Cu2 Sc2 Zn3 in No. 12, $\mathrm{Al_{Zn}}$ defect (12-fold site), substitution level 1/12 / HSE03 / DOS within ~0.4 eV of E$_{F}$ 0.494 states/eV per atom
Hf8 Sn1 (101) surface in No. 139, 7.8 Å thin film / DFT-LDA / WF 3.8 eV